Computed values

PET-MAD-S 1.6 (machine-learned potential) predicts that Sc2SnN (space group P63/mmc) (remark: without LO-TO splitting) has a highest optical phonon frequency at Γ of 463 cm^-1. PBEsol+DMFT predicts that tetragonal Fe$_{4}$Ir (space group I4/m, #87) (biaxial ε$_{∥}$ = -2.4%, (100) plane) has a maximum long-time d-shell magnetic moment in the paramagnetic phase of 1.871 μ_B and a max. instantaneous d moment of 2.385 μ_B. r2SCAN predicts that Ba2CN2Cl2 (space group C2/m) has an enthalpy of formation of -1.86 eV/atom. optB86b-vdW predicts that rhombohedral AsTeY$_{2}$ (space group R$\bar{3}$m, #166) (remark: doubtful: it includes the strain energy of another functional's geometry) has an enthalpy of formation of -1.57 eV/atom.